Calculated properties

PBEsol on HSE06 geometries predicts that a substitutional Au atom paired with a substitutional C atom in c-Si (net charge 0, electron spin 1/2, roughly Cs local symmetry) has a net spin on all the Au atoms of 0.15 electrons, a net spin on all the C atoms of 0.02 electrons and a net spin on all the Si atoms of 0.83 electrons.